DFT results

| Crystal | Symmetry | System | Method | Remark | Result |
|---|---|---|---|---|---|
| Fe2CoNi4 | R3m, rhombohedral | (11-20) surface, 6.2 Å thin film | PBEsol | - | nearest-neighbor distance averaged over all atoms 2.372 angstrom; geometric slab thickness excluding atomic radii 4.931 angstrom; closest atom–atom distance 2.309 angstrom |
| Ag2GaSnSe4 | I-4, tetragonal | manganese dopant on a silver site (site 1 of 2), 1 in every 10 substituted | r2SCAN | - | a 6.028 angstrom; lattice parameter c 12.05 angstrom; mean dopant-site bond length (CN = 4) 2.507 angstrom; change in average atomic volume -0.359 % |
| BeCu2SnTe4 | I-4, tetragonal | - | r2SCAN+rVV10 | - | calculated max. energy gap near E_F 0.266 eV; calculated energy gap between occupied and unoccupied states 0.266 eV |
| MgHfZn | P4/nmm, tetragonal | (100) surface, 4.8 Å thin film | optB88-vdW | doubtful: it includes the strain energy of another functional's geometry | surface energy per unit area 1.39 J m-2 |
| RbNa2NiO2 | I4/mmm, tetragonal | (100) surface, 9.3 Å thin film | r2SCAN+rVV10 | - | E_vac − E_CBM 1.64 eV |
| Pb2SnTeSe2 | Cm | - | HSE06 | - | avg. distance from Se to its 6 NNs 3.116 angstrom; avg. distance from Te to its 6 NNs 3.198 angstrom |
| Ni2Au3CuSn6 | P-31m, trigonal | - | SevenNet-0 (machine-learned potential) | - | heat of formation -0.21 eV atom⁻¹ |
| L12 titanium trialuminide | - | mercury dopant on an aluminum site, 1 in every 24 substituted | PET-MAD-S 1.6 (machine-learned potential) | - | substitution energy E_sub 0.67 eV |
| CrMnRuSb | F-43m, cubic | (110) surface, 8.6 Å thin film | PBEsol | doubtful: the cells may be in different spin or electronic states, so their differences needn't come from the stated change | surface energy per unit area 1.99 J m-2 |
| RuCo2CuAl4 | P4/mmm, tetragonal | gold dopant on a cobalt site (site 1 of 2), 1 in every 8 substituted | r2SCAN | - | substitution energy E_sub 0.52 eV |
| BaCaSn | Pnma, orthorhombic | - | HSE06 | - | average volume per atom 38.4 A^3/atom |
| Zr3Mn3Ge2Si | P-62m, hexagonal | (10-10) surface, 11.3 Å thin film | HSE06 | - | calculated band gap 0.00 eV |